Computed values

Al(CH3)2 on Al/Sc-terminated Al3Sc(111) with 10.3 preadsorbed Sc atoms per nm² (surface cell area 1.16 nm²) was studied in rev-vdW-DF2 (remark: this method missed its lab check on clean surfaces), where its energy of formation from Al(s), CH4(g) and H2(g) equals -0.34 eV and its coverage-induced change in adsorption energy from the clean surface (positive if weaker) equals -0.63 eV.

Within r2SCAN on HSE06 geometries, the Al–Sn complex (Al(Si)–Sn(Si)) in quartz (silicon dioxide) (space group #154) (charge 0, spin 1/2, about C1 symmetry, nucleus: Al with 4 O at 1.69 to 1.82 Å, part of the defect, 1.82 Å from the atom with the most spin) (remark: HSE06, which gave the structure, may spread the hole too far) is found to have a ²⁷Al quadrupolar coupling constant of 14.4 MHz and a ∫(ρ↑ − ρ↓) dV over the atom's Voronoi cell of -0.013 electrons.

Within ωB97M-V/C-PCM//B3LYP-D4, In–As bond cleavage in In(OH)2(H2O)-AsH2 (a cluster model of InAs) by OH⁻ in aqueous solution (2 additional explicit water molecules, 1 M etchant, hydrolysis) (remark: this method missed its lab check; includes the metal's uptake of water; the metal may hold too few waters) is found to have a ΔG of the reactant complex vs. separated reactants (25 °C) of -73.6 kJ mol⁻¹, a Gibbs energy of the intermediate relative to the separated reactants, with the bond broken and no new group other than water on the metal, 25 °C of 25.3 kJ mol⁻¹, a relative free energy of the second transition structure (H transfer) at 25 °C, with the sum of the isolated reactants set to zero of 36.4 kJ mol⁻¹ and a product-complex free energy at 25 °C, referenced to the free reactants of -9.3 kJ mol⁻¹.

Within rev-vdW-DF2, the reaction Ru(hfac)2(CO)2* → Ru(hfac)(CO)2* + hfac* on Ru(0001) precovered with 0.6 hfac per nm² (1.59 nm² cell, hfac: hexafluoroacetylacetonate) (remark: this method missed its lab check on clean surfaces' barriers; an adsorbed state may be short-lived; DFT didn't follow the whole path) is found to have an activation barrier relative to the adsorbed reactant of 0.99 eV.

An O atom (bonded to 1 In and 3 Zn; 3.94 Å from the defect) at an O vacancy (charge 0; the missing O was bonded to 2 In and 2 Zn; nearest metals In at 1.5 Å, In at 2.0 Å, Zn at 2.5 Å, Zn at 2.9 Å and Zn at 3.0 Å) in amorphous In-Zn oxide (In:Zn = 1:3) was studied in r2SCAN (remark: not checked against measurements; a learned potential made the glass; includes a lasting rearrangement of the glass; with the core hole its sign may differ), where its O 1s binding energy shift in the initial-state approximation, relative to the O mean in the pristine film equals -0.05 eV and its O 1s binding energy shift in the initial-state approximation, relative to the same atom without the defect equals -0.03 eV.

The Mg–Nb complex (Mg(Hf)–Nb(Hf)) in monoclinic hafnia (space group #14) (charge 0, spin 1/2, about C1 symmetry, nucleus: Mg with 6 O at 2.10 to 2.23 Å, part of the defect, 2.17 Å from the atom with the most spin) was studied in DD-PBE0 on HSE06 geometries (remark: this charge is never the stable one), where its ²⁵Mg NQCC equals -5.09 MHz and its ∫(ρ↑ − ρ↓) dV over the atom's Voronoi cell equals -0.003 electrons.

Within LDA, monoclinic (P21/c) HfO2 with N on 3.12% of the anion sites and compensating vacancies on 1.56% of the O sites (clamped to the polar phase's (001) plane at -2% biaxial strain, in its own lowest orientation, Hf32O61N2 cell) (remark: not checked against measurements) is found to have a relative energy with respect to the ferroelectric Pca2_1 film of -43.1 meV per formula unit.

the nonpolar orthorhombic Pbcn polymorph of HfO2 at cation fractions of 6.25% Sr and 6.25% W (stress-free, Hf28Sr2W2O64 SQS supercell, one configuration) was studied in r2SCAN+rVV10, where its effective number of nearest neighbors of Sr equals 6.5, its average bond length of Sr equals 2.417 angstrom, its effective number of nearest neighbors of Hf equals 5.7, its average bond length of Hf equals 2.083 angstrom, its effective number of nearest neighbors of W equals 5.4 and its average bond length of W equals 1.905 angstrom.

Within r2SCAN, Si at the Σ5(001) twist GB in fcc Ir (areal solute density 1.35 atoms/nm²) (remark: this method missed its lab check) is found to have a min. E_seg, E(most stable segregation site) − E(most stable site in bulk Ir) of -0.76 eV.

Within PBEsol, Zn on In's site in bixbyite In2O3 (space group Ia-3) (C2-symmetric In site, neutral, 1 unpaired electron) (remark: its small supercell probably lowers the symmetry; sensitive to a small gap between the defect's levels) is found to have a radial force constant kr between Zn and each of its 2 nearest O neighbours of 3.0 eV/Å², a k_stretch(Zn–O) for the 3rd nearest O of 0.9 eV/Å², a spring constant along the line from zinc to the 4th closest oxygen atom of 0.7 eV/Å² and a k_stretch(Zn–O) for the 5th–6th nearest O of -0.1 eV/Å².

an extra O atom in amorphous Ru50Zr50 (mean over cells, most stable site half filled in equilibrium with ideal triplet O2 gas) was studied in RPBE on rescaled r2SCAN geometries (remark: not checked against measurements; a most stable site has a host atom moved to another place, and a lower one may have been missed; a learned potential made the glass), where its log₁₀(P_gas/1 bar) at T = 25 °C equals -132.6, its log₁₀(P_gas/1 bar) at T = 100 °C equals -104.1 and its log₁₀(P_gas/1 bar) at T = 400 °C equals -53.7.

An O atom (bonded to 1 In and 2 Ga at 1.97 to 2.07 Å) in amorphous In-Ga-Zn oxide (In:Ga:Zn = 1:4:1) (defect-free, quenched sample 5) was studied in HSE06 on r2SCAN geometries (remark: such values missed their lab check; a learned potential made the glass), where its ¹⁷O NMR quadrupolar coupling parameter C_Q equals 3.39 MHz.

Within RPBE on rescaled r2SCAN geometries, a free-standing 2.39 nm thick (110) film of ScAl (space group Pm-3m) (10 atomic layers, 300 K, current along [1-10]) (remark: not checked against measurements) is found to have a ballistic conductance per unit width at E − EF = -0.2 eV of 12.1 G₀/nm, a ballistic conductance per unit width at E − EF = -0.1 eV of 11.7 G₀/nm, a ballistic conductance per unit width at E − EF = +0.1 eV of 11.8 G₀/nm and a ballistic conductance per unit width at E − EF = +0.2 eV of 12.8 G₀/nm.

the product complex of the gas-phase ligand exchange NbBr5 + Al(N(CH3)2)3 → Nb(N(CH3)2)Br4 + Al(N(CH3)2)2Br (singlet) was studied in PBE0-D3(BJ)//ωB97X-D3(BJ) (remark: not checked against measurements), where its enthalpy relative to the separated reactants at 298 K equals -150.7 kJ mol⁻¹.

Ba(OH)(H2O)6⁺ (aq) (monocapped trigonal prism, 2S+1 = 1) was studied in B3LYP-D4/C-PCM with 12 explicit outer waters, where its mean Ba–O(hydroxo) distance equals 2.663 angstrom, its mean barium–oxygen distance for inner-sphere water ligands equals 2.838 angstrom, its number of hydrogen bonds donated to outer-sphere water molecules equals 11 and its number of H-bonds accepted from outer-shell waters equals 7.

Within r2SCAN, a Zn atom (bonded to 4 O; 3.22 Å from the defect) at an O vacancy holding one H (charge -1; as H on metal; the missing O was bonded to 4 Zn; nearest metals Zn at 1.6 Å, Zn at 1.8 Å, Zn at 1.8 Å, Zn at 2.5 Å and Zn at 3.4 Å) in amorphous gallium zinc oxide with an atomic Ga:Zn ratio of 1:5 (remark: not checked against measurements; a learned potential made the glass; metals trap two of the electrons, and in HSE06 such forms are almost never as stable as charge +1; without the cell's charged background, about 0.2 eV higher per unit of positive charge; with the core hole its sign may differ) is found to have a Zn 1s binding energy shift in the initial-state approximation, relative to the Zn mean in the pristine film of -0.09 eV and a Zn 1s binding energy shift in the initial-state approximation, relative to the same atom without the defect of -0.08 eV.